Calculated properties

- silver zirconium oxide AgZrO3 in P-1, no. 2: DFT-r2SCAN density 6.34 g/cm³, energy above competing phases 56 meV/atom, cohesive energy 5.67 eV/atom, states at Fermi level 0.15 per eV per atom
- calcium silicide Ca5Si2 in Pbam, no. 55: DFT-r2SCAN density 2.03 g/cm³, cohesive energy 3.17 eV/atom, states at Fermi level 0.076 per eV per atom
- Sc4Mg3Ag3 intermetallic in P4/mmm, no. 123: DFT-r2SCAN density 4.57 g/cm³, energy above competing phases 22 meV/atom, cohesive energy 3.14 eV/atom, states at Fermi level 0.35 per eV per atom
- calcium copper oxide CaCu4O3 in I4/mmm, no. 139: DFT-r2SCAN density 6.19 g/cm³, energy above competing phases 262 meV/atom, cohesive energy 4.21 eV/atom, states at Fermi level 0.35 per eV per atom
- H1 Si1 Ti1 in Cmcm, no. 63: DFT-r2SCAN density 4.12 g/cm³, cohesive energy 4.25 eV/atom, states at Fermi level 0.455 per eV per atom
- TiNbSn2 in R-3m: DFT-r2SCAN density 7.79 g/cm³, energy above competing phases 14 meV/atom, cohesive energy 4.66 eV/atom, states at Fermi level 0.55 per eV per atom
- Al1 As3 Cd1 Ge1 in P4/nmm, no. 129: r2SCAN+rVV10 density 5.99 g/cm³, energy above competing phases 269 meV/atom, cohesive energy 3.07 eV/atom, states at Fermi level 0.42 per eV per atom
- indium boride In2B in C2/m, no. 12: DFT-r2SCAN density 6.41 g/cm³, cohesive energy 3.61 eV/atom, states at Fermi level 0.31 per eV per atom
- indium zirconium tantalum nitride InZrTaN4 in Pnma, no. 62: DFT-r2SCAN density 7.84 g/cm³, cohesive energy 5.97 eV/atom
- Li3WO5H in P-1: DFT-r2SCAN density 5.52 g/cm³, cohesive energy 5.02 eV/atom
- iron molybdenum oxide Fe7Mo3O18 in Cmmm, no. 65: r2SCAN+U density 4.82 g/cm³, energy above competing phases 93 meV/atom
- La2AgIn in Fm-3m: DFT-r2SCAN density 6.96 g/cm³, energy above competing phases 18 meV/atom, cohesive energy 3.74 eV/atom, states at Fermi level 0.83 per eV per atom
- TaNb2Se5 in C2/m: r2SCAN+rVV10 density 7.33 g/cm³, energy above competing phases 109 meV/atom, cohesive energy 5.32 eV/atom, states at Fermi level 0.48 per eV per atom
- SZO (SrZrO3) in C2/c, no. 15: DFT-r2SCAN density 4.30 g/cm³, energy above competing phases 237 meV/atom, cohesive energy 6.56 eV/atom; vs experiment: SrZrO3 (Pnma): density = 5.48 g/cm³
- indium germanide In2Ge in P3m1, no. 156: DFT-r2SCAN density 6.38 g/cm³, cohesive energy 2.88 eV/atom, states at Fermi level 0.29 per eV per atom
- Mg3PtO5 in Pmn21, no spin: DFT-r2SCAN density 6.50 g/cm³, cohesive energy 4.93 eV/atom